{"formula": "rhombohedral Zr2ScLiO6", "sg": "R3", "xc": "SevenNet-0+D3(BJ) (machine-learned potential)", "isotropic shear modulus μ (Hill approximation) [GPa]": 62.85, "Young's modulus (Voigt–Reuss–Hill average) [GPa]": 161.2, "C11 [GPa]": 217.3, "C12 [GPa]": 95.64, "C13 [GPa]": 78.26, "C33 [GPa]": 181.2}
{"formula": "A-type Y2O3", "sg": "P-3m1", "xc": "PET-OMat-S (machine-learned potential)", "isotropic shear modulus μ (Hill approximation) [GPa]": 40.56, "Young's modulus (Voigt–Reuss–Hill average) [GPa]": 111.0, "C11 [GPa]": 242.5, "C12 [GPa]": 139.2, "C13 [GPa]": 97.99, "C33 [GPa]": 163.4, "experimental value": "Y2O3 (Ia-3): shear modulus = 65 GPa; Y2O3 (bixbyite, Ia-3): Young's modulus = 175 GPa"}